DFT results

Task: estimate the vdW-DF result for the point defect V_Ir⁰ (next to 4 Ir and 6 Zn) in SrIr5Zn7 in C2, No. 5 (26-atom supercell, referenced to the pure elements) (remark: doubtful: it includes the strain energy of another functional's geometry).
Answer: defect formation energy 1.26 eV

Q: What does DFT-PBEsol give for the (001) face of MnIr2Ni6 in P-1, No. 2 (thickness t = 5.4 Å) (remark: not the ground state)?
A: The density of states N(E) averaged over approximately EF ± 0.2 eV is 1.772 states/eV per atom, the spin polarisation of the electronic states near the Fermi level is -3.55 % and the largest local spin magnetic moment μ_spin is 2.342 Bohr magnetons.

Q: What does DFT-HSE06 give for RaPtBr3Cl3 in Cm, No. 8?
A: The formation energy referenced to the R-3m phases of RaPtCl6 and RaPtBr6 is 3.786 meV/atom.

Q: What does SevenNet-l3i5+D3(BJ) (machine-learned potential) give for a sheet of HBiSe2O6 in Cmc21 (1 layer)?
A: The heat of formation is -0.93 eV atom⁻¹.

Q: What does DFT-r2SCAN give for the (110) face of Nb5Mo3 in P4/mmm, No. 123 (thickness t = 11.3 Å)?
A: The average nearest-neighbor distance is 2.715 Å, the slab thickness between the outermost nuclei is 9.052 Å and the minimum nearest-neighbour distance is 2.688 Å.

Task: estimate the DFT-HSE06 result for a slab model of the (110) surface of Zr3AlN (approximately 10 Å thick, with In on the outermost Al sites).
Answer: workfunction 3.35 eV

Q: What does DFT-r2SCAN give for Cu4Ni2SiGeO10 in Cm, No. 8?
A: The heat of formation is -1.36 eV atom⁻¹.

Q: What does PET-OMAD-S (machine-learned potential) give for ordered Ta0.25Nb0.75S2 in Immm, No. 71 (remark: doubtful: the cell is unstable against strain in DFT)?
A: The Hill shear modulus is 46.36 GPa, the polycrystalline Young's modulus (Hill) is 122.3 GPa, the Poisson's ratio (Voigt–Reuss–Hill average) is 0.319, the aggregate compressional wave velocity VP is 5.874 km/s, the vt (polycrystal) is 3.027 km/s and the elastic-constant Debye temperature TD is 374.4 K.

Q: What does DFT-r2SCAN give for V5Ru6Zn in Cmmm, No. 65?
A: The heat of formation is -0.34 eV atom⁻¹.

Q: What does DFT-HSE06 give for the (110) surface of Ta3Mo4Cr in P4/mmm (8.9 Å film)?
A: The density of states N(E) averaged over approximately EF ± 0.2 eV is 0.575 states/eV per atom.

Q: What does DFT-r2SCAN give for the (110) face of NbRhCuIn in F-43m, No. 216 (thickness t = 8.9 Å)?
A: The calculated Eg is 0.00 eV.

Q: What does DFT-HSE06 give for the (100) face of Ca4ZnO5 in I4, No. 79 (thickness t = 11.0 Å)?
A: The surface energy σ is 0.92 J/m².

Q: What does r²SCAN+D3(BJ) give for an atomically thin sheet of ordered Sn0.5Ge0.5Se2 in C2/c, No. 15 (1 ML)?
A: The CBM depth below vacuum is 5.48 eV.

Q: What does DFT-HSE06 give for Cd2Hg4ZnTe7 in Cm, No. 8?
A: The calculated maximum bandgap in the neighbourhood of the Fermi energy is 0.406 eV and the calculated ε(lowest unoccupied) − ε(highest occupied) is 0.406 eV.

Task: estimate the DFT-HSE06 result for PtGe2 in Pnnm (remark: doubtful: it includes the strain energy of another functional's geometry).
Answer: heat of formation -0.41 eV atom⁻¹

Task: estimate the DFT-PBEsol result for the point defect Hf_Nb in CrTa2NbC4 in R3m, No. 160 (1 out of 4).
Answer: energy of substitution -0.76 eV

Q: What does DFT-r2SCAN give for the point defect V_Y⁰ (site 1 of 3) in Y4S3O4 in Amm2, No. 38 (calculated in a cell of 33 atoms)?
A: The average outward breathing displacement of the defect's nearest neighbours is 0.211 Å and the maximum host-atom displacement is 0.264 Å.

Task: estimate the DFT-PBEsol result for the (100) surface of CaFe2SiP in I4mm (7.7 Å film).
Answer: average nearest-neighbor distance 2.348 Å, slab thickness between the outermost nuclei 5.971 Å and minimum nearest-neighbour distance 2.153 Å

Q: What does DFT-r2SCAN give for the (101) surface of V5Mo4Rh in P4/mmm (11.9 Å film)?
A: The average nearest-neighbor distance is 2.528 Å, the slab thickness between the outermost nuclei is 10.98 Å and the minimum nearest-neighbour distance is 2.362 Å.

Task: estimate the DFT-PBEsol result for NbV3Rh4In2 in Amm2, No. 38.
Answer: heat of formation -0.35 eV atom⁻¹

Q: What does DFT-HSE06 give for Br substituting for Se (next to 2 Hf and 1 Te) in a sheet of HfTeSe4 (1 in 24)?
A: The calculated maximum bandgap in the neighbourhood of the Fermi energy is 1.366 eV and the calculated ε(lowest unoccupied) − ε(highest occupied) is 0.000 eV.

Task: estimate the DFT-HSE06 result for the (11-20) face of La2Zr3Zn2 in R3m, No. 160 (thickness t = 10.2 Å).
Answer: density of states N(E) averaged over approximately EF ± 0.2 eV 0.842 states/eV per atom

Task: estimate the DFT-PBEsol result for the point defect Zn_In in InVSe2 in P-6m2, No. 187 (1 out of 9).
Answer: density of states N(E) averaged over approximately EF ± 0.4 eV 0.519 states/eV per atom

Q: What does B1WC give for the point defect N_O in Sr3AlO4H in I4/mcm, No. 140 (1 out of 16)?
A: The calculated maximum bandgap in the neighbourhood of the Fermi energy is 2.865 eV, the calculated ε(lowest unoccupied) − ε(highest occupied) is 2.525 eV, the total magnetization of the cell is 1 Bohr magnetons and the largest local spin magnetic moment μ_spin is 0.542 Bohr magnetons.

Q: What does DFT-r2SCAN give for the (110) face of Ti2CrZn in P4/mmm, No. 123 (thickness t = 8.7 Å)?
A: The workfunction is 4.50 eV.

Task: estimate the DD-PBE0 result for the point defect V_O⁰ (site 4 of 5) in Na3LiWO5 in P-1, No. 2 (calculated in a cell of 40 atoms) (remark: doubtful).
Answer: calculated maximum bandgap in the neighbourhood of the Fermi energy 3.429 eV

Task: estimate the PET-OMat-S (machine-learned potential) result for the point defect V_In⁰ (4-fold site) in Ba2Ag3In6 in P31m, No. 157 (33-atom supercell, referenced to the pure elements).
Answer: defect formation energy 1.12 eV

Q: What does PET-OMat-S (machine-learned potential) give for the (001) face of YNiAl3 in Pnma, No. 62 (thickness t = 21.1 Å)?
A: The surface energy σ is 1.52 J/m².

Q: What does mBEEF give for Ni2SnAs in Pmmn, No. 59?
A: The calculated Eg is 0.00 eV.

Task: estimate the DFT-r2SCAN result for Ba3Au3Ag2 in Cmcm, No. 63.
Answer: mean atomic volume 30.1 Å^3/atom

Task: estimate the GAM result for ordered Sr0.75Ca0.25S in Cmmm, No. 65.
Answer: heat of formation -1.83 eV atom⁻¹

Task: estimate the DFT-PBEsol result for the (11-20) face of delta-Pd2Al3 (thickness t = 8.4 Å).
Answer: surface energy σ 1.54 J/m²